VP (P-6m2, hexagonal) was studied in PET-MAD-S 1.6 (machine-learned potential), where its energy relative to the NiAs-type phase equals 2.00 meV atom⁻¹.